Calculated properties

With GW (G0W0@PBE), we obtain for Al₃YN₄ (Pm-3m) (on the lattice of ScAl3N4) a calculated band gap of 2.72 eV.